isolated slab with 6 metal-atom layers built from bulk P21/c Hf0.5Zr0.5O2 in the (111) orientation, Hf/Zr planar ordering, bare, 1 Sr_Hf and 1 V_O per 49 Å² cell, dopants in the central layers / r2SCAN+rVV10 (remark: not checked against measurements) / average effective coordination number of Sr: 6.1 / mean Sr bond distance: 2.445 Å / average Bader charge on the strontium atoms: 1.60 e / closest Sr-to-O-vacancy distance: 1.65 Å / mean change in the vectors of bonds distant from the dopant sites: 0.05 Å